{"formula": "rutile magnesium difluoride", "sg": "P42/mnm", "case": "(110) surface, 16.4-Å-thick slab", "xc": "DFT (r2SCAN)", "computed smallest direct gap [eV]": 6.971, "measured": "bulk MgF2 (P42/mnm): band gap = 12.0 eV"}